Simulation summary

- otherwise bare Ge(001)-(2×1) strained −3.0% in plane, reaction Cl* + H* → HCl(g) (recombinative desorption) at the two atoms of one dimer (Ge-Cl and Ge-H), 2.41 nm² surface cell: transition-state theory on rev-vdW-DF2//r²SCAN+rVV10 (remark: r2SCAN+rVV10 missed its lab check on barriers; the products lie above the transition state) log₁₀ of the first-order rate constant for barrier crossing at 300 °C, in s⁻¹ 1.4, log₁₀ of the first-order rate constant for barrier crossing at 400 °C, in s⁻¹ 3.1, log₁₀ of the first-order rate constant for barrier crossing at 500 °C, in s⁻¹ 4.4
- 2H-molybdenum ditelluride, point defect Cu_{i}: r²SCAN+rVV10 Q_Bader(Cu), q = +1 0.18 e